Calculated properties

NiCu in Pm3̄m
functional: SevenNet-l3i5 (machine-learned potential)
structural energy difference relative to the P6̄m2 form: 38.27 meV/atom

MgZrH₆ in R3̄m
functional: PBEsol
remark: doubtful
N(E) within ~0.2 eV of EF: 0.043 states/eV per atom

TiPtSe4 in P-3m1, on the lattice of CrPtSe4
functional: r²SCAN+rVV10
N(E) within ~0.2 eV of EF: 0.279 states/eV per atom

SbTaAs₂Cl₂ in P6̄m2
functional: PBE+D3(BJ)
N(E) within ~0.2 eV of EF: 0.513 states/eV per atom

SrZnAsI in Pmm2
functional: PBE+D3(BJ)
conduction-band effective mass: 0.21 mₑ

NaLaZr₂O₆ in Cmmm
functional: PBE
remark: doubtful
heat of formation: -3.1 eV atom⁻¹

Co₂PbSb in Amm2
functional: PBE
mean atomic volume: 18 Å^3/atom

CoNi₂Cu₃ in Pmmm
functional: MACE-MPA-0 (machine-learned potential)
mean atomic volume: 11 Å^3/atom